First-principles data

With DFT (r2SCAN), we obtain for Cd₉Li in P4/mmm, no. 123 (on the lattice of Ag9Li) a theoretical energy gap of 0.00 eV.

With hybrid DFT (HSE06), we obtain for BaNb₂O₆ in C2/m, no. 12 a lattice parameter a of 9.954 angstrom, a b-axis lattice constant of 3.901 angstrom, a c lattice constant of 7.846 angstrom, a density of 4.944 g/cm³, a mean distance to the closest neighbouring atom of 1.950 angstrom and a conventional-cell β of 112.5 degrees. When BaNb2O6 (orthorhombic) is measured, the density is 5.44 g/cm³ (298 K).

Calculations on MgLu2GeO6 in R-3 with DFT (r2SCAN) yield a ΔH_f of -3.04 eV/atom.

With DFT (r2SCAN), we obtain for VPtSi in P63/mmc a total magnetic moment per atom of 0.77 Bohr magnetons per atom.